r2SCAN gives AgScS2 (space group #160) a number of electrons in occupied 4d states per Ag atom of 9.9, a normalized first moment of the occupied Ag 4d projected density of states about the VBM of -2.83 eV, a number of electrons in occupied 3d states per Sc atom of 1.6, a number of electrons in occupied 3p states per S atom of 4.9 and a normalized first moment of the occupied S 3p projected density of states about the VBM of -2.54 eV.